| crystal | case | functional | remark | result |
|---|---|---|---|---|
| amorphous phase of In-Ga-Zn-O with 2:1:3 cation stoichiometry | O atom (bonded to 1 Ga and 3 Zn; 3.86 Å from the defect) at interstitial H (charge -1; as a hydroxyl; nearest metals Zn at 2.5 Å, In at 2.5 Å, Zn at 2.5 Å, Zn at 2.6 Å and In at 2.7 Å) | r2SCAN | such values missed their lab check; a learned potential made the glass; it may ionize in a larger cell; metals trap two of the electrons, and in HSE06 such forms are almost never as stable as charge +1 | quadrupole coupling C_Q of ¹⁷O 1.00 MHz; field-gradient asymmetry η 0.42 |
| amorphous phase of In-Ga-Zn-O with 2:3:1 cation stoichiometry | O atom (bonded to 1 In, 1 Ga and 1 Zn; to 1 In, 1 Ga and 2 Zn without the defect; 2.85 Å from the defect) at an O vacancy holding one H (charge +1; as H on metal; the missing O was bonded to 2 In and 2 Ga; nearest metals Ga at 1.9 Å, In at 2.3 Å, Ga at 2.5 Å, In at 2.8 Å and Ga at 3.6 Å) | r2SCAN | such values missed their lab check; a learned potential made the glass | quadrupole coupling C_Q of ¹⁷O 5.22 MHz; field-gradient asymmetry η 0.41 |
| amorphous In-Ga oxide (In:Ga = 1:2) | O atom (bonded to 3 Ga; 2.78 Å from the defect) at an O vacancy (charge +2; the missing O was bonded to 3 Ga; nearest metals Ga at 2.0 Å, Ga at 2.1 Å, Ga at 2.2 Å, In at 3.2 Å and Ga at 3.7 Å) | HSE06 on r2SCAN geometries | such values missed their lab check; a learned potential made the glass; includes a lasting rearrangement of the glass | quadrupole coupling C_Q of ¹⁷O 6.90 MHz |
| amorphous phase of In-Ga-Zn-O with 1:1:4 cation stoichiometry | O atom (bonded to 1 In and 3 Zn; 3.90 Å from the defect) at an O vacancy with one H 3.6 Å away (charge -1; as H on metal; the missing O was bonded to 2 In and 2 Zn; the metals nearest to the vacant site are In at 1.8 Å, In at 2.1 Å, Zn at 2.3 Å, Zn at 2.4 Å and In at 3.5 Å) | HSE06 on r2SCAN geometries | such values missed their lab check; a learned potential made the glass; it may ionize in a larger cell; metals trap two of the electrons, and in HSE06 such forms are almost never as stable as charge +1 | quadrupole coupling C_Q of ¹⁷O 2.25 MHz |
| In-Zn-O in the amorphous phase (In:Zn at. ratio 1:2) | O atom (bonded to 1 In and 3 Zn at 1.99 to 2.23 Å), quenched sample no. 6, free of defects | r2SCAN | such values missed their lab check; a learned potential made the glass | quadrupole coupling C_Q of ¹⁷O 4.32 MHz; field-gradient asymmetry η 0.14 |
| amorphous In-Zn oxide (In:Zn = 2:1) | O atom (bonded to 4 In; 3.93 Å from the defect) at interstitial H (charge +1; as a hydroxyl; nearest metals Zn at 2.3 Å, Zn at 2.4 Å, In at 2.7 Å, Zn at 2.9 Å and In at 2.9 Å) | HSE06 on r2SCAN geometries | such values missed their lab check; a learned potential made the glass | quadrupole coupling C_Q of ¹⁷O -2.63 MHz |
| amorphous In-Ga-Zn oxide (In:Ga:Zn = 1:4:1) | O atom (bonded to 1 In, 1 Ga and 1 Zn at 1.80 to 2.12 Å), defect-free, quenched sample 3 | r2SCAN | such values missed their lab check; a learned potential made the glass | quadrupole coupling C_Q of ¹⁷O 5.46 MHz; field-gradient asymmetry η 0.42 |
| amorphous phase of In-Ga-Zn-O with 10:1:1 cation stoichiometry | O atom (bonded to 3 In and 1 Zn; 3.66 Å from the defect) at an O vacancy with one H 2.5 Å away (charge -1; as H on metal; the missing O was bonded to 2 In and 1 Ga; the metals nearest to the vacant site are In at 1.4 Å, Ga at 1.6 Å, In at 2.2 Å, In at 3.2 Å and In at 3.5 Å) | HSE06 on r2SCAN geometries | such values missed their lab check; a learned potential made the glass; metals trap two of the electrons, and in HSE06 such forms are almost never as stable as charge +1 | quadrupole coupling C_Q of ¹⁷O -4.71 MHz |
| amorphous phase of In-Ga-Zn-O with 2:1:2 cation stoichiometry | O atom (bonded to 2 In, 1 Ga and 1 Zn; 3.35 Å from the defect) at interstitial H (charge -1; as a hydroxyl; nearest metals Ga at 2.3 Å, Ga at 2.5 Å, Ga at 2.6 Å, Zn at 2.6 Å and In at 2.6 Å) | HSE06 on r2SCAN geometries | such values missed their lab check; a learned potential made the glass; metals trap two of the electrons, and in HSE06 such forms are almost never as stable as charge +1; includes a lasting rearrangement of the glass | quadrupole coupling C_Q of ¹⁷O -2.09 MHz |
| In-Zn-O in the amorphous phase (In:Zn at. ratio 1:5) | O atom (bonded to 1 In and 3 Zn; 3.21 Å from the defect) at interstitial H (charge +1; as a hydroxyl; nearest metals Zn at 2.4 Å, Zn at 2.6 Å, Zn at 2.6 Å, Zn at 2.8 Å and Zn at 2.9 Å) | LAK on r2SCAN geometries | such values missed their lab check; a learned potential made the glass; includes a lasting rearrangement of the glass | quadrupole coupling C_Q of ¹⁷O -2.02 MHz |
| In-Ga-O in the amorphous phase (In:Ga at. ratio 1:5) | O atom (bonded to 3 Ga; 2.89 Å from the defect) at an O vacancy (charge 0; the missing O was bonded to 1 In and 2 Ga; nearest metals Ga at 1.4 Å, In at 2.0 Å, Ga at 2.7 Å, Ga at 2.9 Å and Ga at 3.3 Å) | r2SCAN | such values missed their lab check; a learned potential made the glass | quadrupole coupling C_Q of ¹⁷O 5.50 MHz; field-gradient asymmetry η 0.11 |
| In-Zn-O in the amorphous phase (In:Zn at. ratio 5:1) | O atom (neighbours In at 2.08 Å (which has 5 O), In at 2.09 Å (5 O), Zn at 2.18 Å (5 O), In at 2.38 Å (5 O); 1.88 Å from the defect) at an O vacancy (charge +2; the missing O was bonded to 2 In and 1 Zn; nearest metals Zn at 2.3 Å, In at 2.3 Å, In at 2.5 Å, Zn at 3.0 Å and Zn at 3.1 Å) | LAK on r2SCAN geometries | such values missed their lab check; a learned potential made the glass; the sign means little, as η is near 1 | quadrupole coupling C_Q of ¹⁷O 3.25 MHz; field-gradient asymmetry η 0.91 |
| amorphous phase of In-Ga-Zn-O with 1:1:2 cation stoichiometry | O atom (bonded to 4 Zn; 3.33 Å from the defect) at interstitial H (charge -1; as a hydroxyl; nearest metals Zn at 2.4 Å, Zn at 2.5 Å, Zn at 2.5 Å, Ga at 2.5 Å and Zn at 2.9 Å) | HSE06 on r2SCAN geometries | such values missed their lab check; a learned potential made the glass; it may ionize in a larger cell; metals trap two of the electrons, and in HSE06 such forms are almost never as stable as charge +1 | quadrupole coupling C_Q of ¹⁷O 1.70 MHz |
| Ga-Zn-O in the amorphous phase (Ga:Zn at. ratio 2:1) | O atom (bonded to 2 Ga and 1 Zn; 2.57 Å from the defect) at an O vacancy holding two H (charge 0; as two H on metals; the missing O was bonded to 2 Ga and 1 Zn; nearest metals Ga at 1.7 Å, Zn at 1.8 Å, Ga at 2.1 Å, Ga at 3.0 Å and Ga at 3.3 Å) | LAK on r2SCAN geometries | such values missed their lab check; a learned potential made the glass | quadrupole coupling C_Q of ¹⁷O 5.12 MHz |
| amorphous phase of In-Ga-Zn-O with 3:2:1 cation stoichiometry | O atom (bonded to 1 In, 1 Ga and 1 Zn; 2.54 Å from the defect) at an O vacancy holding one H (charge +1; as H on metal; the missing O was bonded to 2 In, 1 Ga and 1 Zn; nearest metals Ga at 1.9 Å, Zn at 2.1 Å, In at 2.3 Å, In at 2.7 Å and In at 3.2 Å) | r2SCAN | such values missed their lab check; a learned potential made the glass | quadrupole coupling C_Q of ¹⁷O 2.52 MHz; field-gradient asymmetry η 0.82 |
| amorphous InGaZnO4 (cooled at 3 K/ps) | O atom (bonded to 1 In, 1 Ga and 1 Zn at 1.80 to 2.12 Å), defect-free, quenched sample 6 | HSE06 on r2SCAN geometries | such values missed their lab check; a learned potential made the glass | quadrupole coupling C_Q of ¹⁷O 4.93 MHz |
| amorphous Ga2O3 (a-Ga2O3) | O atom (bonded to 3 Ga; 2.55 Å from the defect) at an O vacancy holding one H (charge -1; as H on metal; the missing O was bonded to 3 Ga; nearest metals Ga at 1.4 Å, Ga at 1.7 Å, Ga at 2.1 Å, Ga at 3.1 Å and Ga at 3.5 Å) | r2SCAN | such values missed their lab check; a learned potential made the glass; metals trap two of the electrons | quadrupole coupling C_Q of ¹⁷O 5.15 MHz; field-gradient asymmetry η 0.37 |
| amorphous phase of In-Ga-Zn-O with 1:3:6 cation stoichiometry | O atom (bonded to 1 In, 1 Ga and 1 Zn; to 1 In, 1 Ga and 2 Zn without the defect; 2.67 Å from the defect) at an O vacancy holding one H (charge -1; as H on metal; the missing O was bonded to 1 In, 1 Ga and 2 Zn; nearest metals Zn at 1.6 Å, Zn at 1.8 Å, Ga at 2.2 Å, In at 2.3 Å and Zn at 2.6 Å) | r2SCAN | such values missed their lab check; a learned potential made the glass; it may ionize in a larger cell; metals trap two of the electrons, and in HSE06 such forms are almost never as stable as charge +1 | quadrupole coupling C_Q of ¹⁷O -5.47 MHz; field-gradient asymmetry η 0.75 |
| Ga-Zn-O in the amorphous phase (Ga:Zn at. ratio 1:2) | O atom (bonded to 3 Ga; 3.62 Å from the defect) at an O vacancy (charge +2; the missing O was bonded to 1 Ga and 2 Zn; nearest metals Zn at 2.0 Å, Ga at 2.0 Å, Zn at 2.2 Å, Ga at 3.2 Å and Zn at 3.2 Å) | r2SCAN | such values missed their lab check; a learned potential made the glass; includes a lasting rearrangement of the glass | quadrupole coupling C_Q of ¹⁷O 5.28 MHz; field-gradient asymmetry η 0.31 |
| In-Zn-O in the amorphous phase (In:Zn at. ratio 1:3) | O atom (bonded to 1 In and 2 Zn at 1.97 to 2.10 Å), quenched sample no. 5, free of defects | HSE06 on r2SCAN geometries | such values missed their lab check; a learned potential made the glass; the sign means little, as η is near 1 | quadrupole coupling C_Q of ¹⁷O -2.32 MHz |
| Ga-Zn-O in the amorphous phase (Ga:Zn at. ratio 1:5) | O atom (bonded to 4 Zn; 3.71 Å from the defect) at interstitial H (charge +1; as a hydroxyl; nearest metals Zn at 2.4 Å, Zn at 2.6 Å, Zn at 3.1 Å, Ga at 3.1 Å and Zn at 3.1 Å) | LAK on r2SCAN geometries | such values missed their lab check; a learned potential made the glass | quadrupole coupling C_Q of ¹⁷O -1.56 MHz |
| amorphous phase of In-Ga-Zn-O with 4:1:1 cation stoichiometry | O atom (bonded to 3 In and 1 Ga at 1.90 to 2.26 Å), quenched sample no. 5, free of defects | HSE06 on r2SCAN geometries | such values missed their lab check; a learned potential made the glass | quadrupole coupling C_Q of ¹⁷O -2.84 MHz |
| In-Ga-O in the amorphous phase (In:Ga at. ratio 2:1) | O atom (bonded to 3 In and 1 Ga; 2.77 Å from the defect) at an O vacancy holding one H (charge -1; as H on metal; the missing O was bonded to 1 In and 2 Ga; nearest metals Ga at 1.8 Å, Ga at 2.0 Å, In at 2.4 Å, Ga at 2.8 Å and In at 3.1 Å) | HSE06 on r2SCAN geometries | such values missed their lab check; a learned potential made the glass; it may ionize in a larger cell; metals trap two of the electrons, and in HSE06 such forms are almost never as stable as charge +1 | quadrupole coupling C_Q of ¹⁷O 2.75 MHz |
| amorphous In-Ga oxide (In:Ga = 1:1) | O atom (bonded to 2 In and 1 Ga; 3.49 Å from the defect) at interstitial H (charge +1; as a hydroxyl; nearest metals In at 2.6 Å, In at 2.6 Å, In at 3.0 Å, In at 3.4 Å and In at 3.4 Å) | LAK on r2SCAN geometries | such values missed their lab check; a learned potential made the glass | quadrupole coupling C_Q of ¹⁷O 5.13 MHz |